GAM gives a neutral vacancy on the copper sublattice in BaCu₂Si (space group R-3m) (supercell of 32 atoms) a density of states within about 0.4 eV of the Fermi energy of 0.453 states/eV per atom.